DFT results

r2SCAN+rVV10 predicts that ordered RbSr0.5Ca0.5Br3 in P21/c has a mean Bader charge (Rb) of 0.86 e, a mean Bader charge (Sr) of 1.58 e, a mean Bader charge (Ca) of 1.57 e and a mean Bader charge (Br) of -0.81 e.
DFT-r2SCAN predicts that Pd9Al2Bi in P4/mmm has a mean Bader charge (Pd) of -0.46 e, a mean Bader charge (Al) of 1.72 e and a mean Bader charge (Bi) of 0.71 e.
DFT-r2SCAN gives CrNi6Cu in P4/mmm a mean Bader charge (Cr) of 0.87 e, a mean Bader charge (Ni) of -0.15 e and a mean Bader charge (Cu) of 0.02 e.
DFT-r2SCAN predicts that Na4Sc3US8 in R-3m has a mean Bader charge (Na) of 0.86 e, a mean Bader charge (Sc) of 1.86 e, a mean Bader charge (U) of 1.99 e and a mean Bader charge (S) of -1.38 e.
DFT-r2SCAN predicts that La10In3As3 in P-62m has a mean Bader charge (La) of 1.09 e, a mean Bader charge (In) of -1.76 e and a mean Bader charge (As) of -1.78 e.
r2SCAN+U gives CdCo3P8O24 in C2 a mean Bader charge (Cd) of 1.50 e, a mean Bader charge (Co) of 1.53 e, a mean Bader charge (P) of 3.89 e and a mean Bader charge (O) of -1.55 e.
DFT-r2SCAN predicts that La3Ni2Zn4 in C2/m has a mean Bader charge (La) of 1.36 e, a mean Bader charge (Ni) of -0.92 e and a mean Bader charge (Zn) of -0.56 e.
DFT-r2SCAN predicts that Ce2IrPdGe4 in Amm2 has a mean Bader charge (Ce) of 1.56 e, a mean Bader charge (Ir) of -1.27 e, a mean Bader charge (Pd) of -0.88 e and a mean Bader charge (Ge) of -0.24 e.
DFT-r2SCAN gives Ag3ZnAl2 in Pmmn a mean Bader charge (Ag) of -0.60 e, a mean Bader charge (Zn) of 0.03 e and a mean Bader charge (Al) of 0.88 e.
DFT-r2SCAN gives LaYO2Se in P21/m a mean Bader charge (La) of 2.04 e, a mean Bader charge (Y) of 2.16 e, a mean Bader charge (O) of -1.40 e and a mean Bader charge (Se) of -1.41 e.
r2SCAN+U gives Ni4O(PO4)2 in P21/c a mean Bader charge (Ni) of 1.38 e, a mean Bader charge (P) of 3.87 e and a mean Bader charge (O) of -1.47 e.
DFT-r2SCAN predicts that Mg5Ag3 in I4/mmm has a mean Bader charge (Mg) of 1.38 e and a mean Bader charge (Ag) of -2.29 e.
DFT-r2SCAN predicts that CrTa6C3S6 in C2/m has a mean Bader charge (Cr) of 1.32 e, a mean Bader charge (Ta) of 1.86 e, a mean Bader charge (C) of -2.04 e and a mean Bader charge (S) of -1.06 e.
DFT-r2SCAN predicts that Sc4Al3 in P6/mmm has a mean Bader charge (Sc) of 0.88 e and a mean Bader charge (Al) of -1.18 e.
DFT-r2SCAN predicts that Nb4CuC2S in P-6m2 has a mean Bader charge (Nb) of 1.47 e, a mean Bader charge (Cu) of -0.85 e, a mean Bader charge (C) of -1.89 e and a mean Bader charge (S) of -1.26 e.
r2SCAN+U gives KMoP2O7 in P21/c a mean Bader charge (K) of 0.90 e, a mean Bader charge (Mo) of 2.13 e, a mean Bader charge (P) of 3.88 e and a mean Bader charge (O) of -1.54 e.